DFT results

Compound, Symmetry, Functional, Remark, Result
CrMnIrNi, Pmmm, WC, not the ground state; doubtful, formation energy per atom -0.08 eV per atom
In3N2As, I-4m2, PBEsol, -, C33 109.3 GPa; C44 35.62 GPa; Poisson's ratio (Hill) 0.373; empirically predicted hardness H_V 4.075 GPa; isotropic aggregate V_P 4.531 km s⁻¹; transverse acoustic velocity v_T in polycrystalline form 2.038 km s⁻¹